We ran r2SCAN on ZrGaSi [Cmcm, No. 63] and found that its mean Bader charge (Zr) is 1.38 e, its mean Bader charge (Ga) is -0.39 e and its mean Bader charge (Si) is -0.99 e.

We ran r2SCAN on Na2Sr3ZrO6 [C2/m, No. 12] and found that its mean Bader basin volume (Na) is 8.4 Å³, its mean Bader basin volume (Sr) is 16.5 Å³, its mean Bader basin volume (Zr) is 10.7 Å³ and its mean Bader basin volume (O) is 16.6 Å³.

We ran r2SCAN+rVV10 on BaLuAgSe3 [Cmcm, No. 63] and found that its nearest neighbours (Ag–Se) is 2.59 Å, its nearest neighbours (Lu–Se) is 2.85 Å and its nearest neighbours (Ba–Se) is 3.22 Å.

When LaZn2Ge [P4/mmm, No. 123] is calculated with r2SCAN, the permittivity at 633 nm (ε1) is -15 and the permittivity at 633 nm (ε2) is 22.

We ran r2SCAN on Hf3Ga [Pm-3m, No. 221] and found that its electrons per atom (filled shells, Hf 5d) is 3.1, its band centre from the Fermi level (filled shells, Hf 5d) is -1.76 eV, its electrons per atom (filled shells, Ga 4s) is 1.1, its band centre from the Fermi level (filled shells, Ga 4s) is -7.09 eV, its electrons per atom (filled shells, Ga 4p) is 2.5 and its band centre from the Fermi level (filled shells, Ga 4p) is -2.77 eV.

When Ba5Au4Zn [P4/mmm, No. 123] is calculated with r2SCAN, the states at Fermi level with spin-orbit coupling is 0.81 per eV per atom.

When Mg3ZrNi8 [P3m1] is calculated with r2SCAN, the states at the Fermi level per eV per atom of its element (Zr 4d) is 0.68 and the states at the Fermi level per eV per atom of its element (Ni 3d) is 0.83.

We ran r2SCAN+rVV10 on AuSn2Se [R-3m] and found that its elastic constant (C11) is 87.7 GPa, its elastic constant (C12) is 44.7 GPa, its elastic constant (C13) is 64.2 GPa, its elastic constant (C33) is 110 GPa, its elastic constant (C44) is 39.4 GPa and its elastic constant (C14) is 16.7 GPa.

We ran r2SCAN+rVV10 on H2SO5 [Pbca, No. 61] and found that its mean Bader charge (H) is 0.67 e, its mean Bader charge (S) is 3.96 e and its mean Bader charge (O) is -1.06 e.

When Ac2ZnRhO6 [P21/c, No. 14] is calculated with r2SCAN, the electron mass (at 15° from a) is 4.9 m_e and the electron mass (at 15° from the normal to the ab plane) is 14 m_e.

We ran r2SCAN on gallium(III) arsenate [C2221, No. 20] and found that its elastic constant (C44) is 38.2 GPa, its elastic constant (C55) is 38.3 GPa and its elastic constant (C66) is 20.2 GPa.

When ScInSnCl6 [P312, No. 149] is calculated with r2SCAN+rVV10, the nearest neighbours (Sc–Cl) is 2.50 Å, the nearest neighbours (Sn–Cl) is 2.82 Å and the nearest neighbours (In–Cl) is 3.12 Å.

When Rb2F13 [P-1, No. 2] is calculated with r2SCAN shifted to the HSE06 gap, the onset of direct absorption at 1 per μm is 3.96 eV, the calculated onset above band gap is 0.01 eV, the onset of direct absorption at 10 per μm is 4.81 eV, the direct absorption at 589 nm is 0.00 per μm and the efficiency of an ideal solar cell 0.5 μm thick by direct absorption is 0.0 %.

We ran r2SCAN on Hf4AgAu [P4/mmm] and found that its states at the Fermi level is 0.32 per eV per atom.

When Ca2Pd3Ge2 [C2/m, No. 12] is calculated with r2SCAN, the absorption of a small sphere in water (400 to 700 nm) is 22 μm²/μm³ and the absorption of a small sphere in water (700 to 1350 nm) is 5.7 μm²/μm³.

When K2Sn3Cl8 [C2/m, No. 12] is calculated with r2SCAN+rVV10, the hole mass (along b) is 2.8 m_e, the hole mass (at 26° from [101]) is 11 m_e and the hole mass (at 14° from [10−1]) is 30 m_e.

When NaZn2AlSe4 [I-42m, No. 121] is calculated with r2SCAN+rVV10 shifted to the HSE06 gap, the refractive index at 589 nm (across c) is 2.43 and the refractive index at 589 nm (along c) is 2.42.

We ran r2SCAN on SrCu4Ag8 [I4/mmm, No. 139] and found that its permittivity at 633 nm (ε1) is -14 and its permittivity at 633 nm (ε2) is 6.1.

We ran r2SCAN on LaCu4P3 [P4/nmm] and found that its absorption of a small sphere in water (400 to 700 nm) is 9.9 μm²/μm³ and its absorption of a small sphere in water (700 to 1350 nm) is 2.8 μm²/μm³.

We ran r2SCAN on Sc3Mg [P63/mmc] and found that its mean interband ε2 from 800 to 2500 nm is 31.

We ran r2SCAN on NaAgAl2S4 [I-42m, No. 121] and found that its energy above hull is 53 meV/atom, its cohesive energy is 3.98 eV/atom and its density is 2.97 g/cm³.

We ran r2SCAN+rVV10 on Al(NH3)2I3 [C2/m, No. 12] and found that its electrons per atom (filled shells, Al 3p) is 1.3, its band centre from the valence band top (filled shells, Al 3p) is -5.12 eV, its electrons per atom (filled shells, N 2p) is 4.3, its band centre from the valence band top (filled shells, N 2p) is -7.34 eV, its electrons per atom (filled shells, H 1s) is 0.5 and its band centre from the valence band top (filled shells, H 1s) is -8.08 eV.

When NaAgCuBr5 [C2/c, No. 15] is calculated with r2SCAN+U+rVV10, the mean Bader basin volume (Na) is 11.1 Å³, the mean Bader basin volume (Ag) is 17.9 Å³, the mean Bader basin volume (Cu) is 14.8 Å³ and the mean Bader basin volume (Br) is 35.9 Å³.

We ran r2SCAN+rVV10 on Tl2HgGeSe4 [I-42m, No. 121] and found that its volume is 27.0 Å³ per atom.

We ran HSE06 on Ni3Se4O10Cl2 [C2/m, No. 12] and found that its sizes of the largest moments within atomic spheres (Ni) is 1.71 μB.

When Sr2Pt4CuGe3 [P-4m2, No. 115] is calculated with r2SCAN, the mean Bader charge (Sr) is 1.44 e, the mean Bader charge (Pt) is -1.00 e, the mean Bader charge (Cu) is 0.15 e and the mean Bader charge (Ge) is 0.33 e.

When chalcopyrite magnesium silicon arsenide [I-42d, No. 122] is calculated with r2SCAN, the field gradient Vzz (Mg) is 1.16 ×10²¹ V/m², the field gradient's asymmetry (Mg) is 0.00, the quadrupole coupling size (Mg) is 5.59 MHz, the highest NQR line (Mg) is 1.68 MHz, the field gradient Vzz (Si) is 0.26 ×10²¹ V/m² and the field gradient's asymmetry (Si) is 0.00.

When FeRu6Ga5 [Cmmm, No. 65] is calculated with r2SCAN, the formation energy is -0.29 eV per atom.

We ran r2SCAN+rVV10 on TbBrCl2 [C2/m, No. 12] and found that its hole density of states mass is 1.9 m_e, its effective density of valence states at 300 K is 6.6e+19 per cm³ and its distance to the next valence band is 0.09 eV.

When CsGdZnTe3 [Cmcm, No. 63] is calculated with r2SCAN+rVV10, the bulk over shear modulus is 1.59, the longitudinal sound speed is 2.69 km/s, the transverse sound speed is 1.57 km/s, the mean sound speed is 1.74 km/s, the Debye temperature is 157 K and the minimum lattice thermal conductivity is 0.30 W/(m K).

When YCuAl3 [I4mm, No. 107] is calculated with r2SCAN, the reflectance (450 nm) is 57 %, the reflectance (550 nm) is 58 %, the reflectance (633 nm) is 59 % and the reflectance (650 nm) is 58 %.

When K5(CN2)3 [Im-3m, No. 229] is calculated with r2SCAN, the reflectance (450 nm) is 7 %, the reflectance (550 nm) is 6 %, the reflectance (633 nm) is 5 % and the reflectance (650 nm) is 5 %.